Calculated properties

Q: What does r2SCAN+DMFT at 600 K with no U on the anions, paramagnetic give for LiTiO2 (Fd-3m)?
A: The lowest plasmon energy (DMFT, best-conducting or mean polarization) is 1.89 eV.

Q: What does r2SCAN+DMFT at 600 K with no U on the anions, paramagnetic give for Sc4TiN5 (I4/m) (double counting: following, bands: r2scan, kelvin: 600, wavelength: 633)?
A: The lowest plasmon energy (DMFT, best-conducting or mean polarization) is 1.50 eV.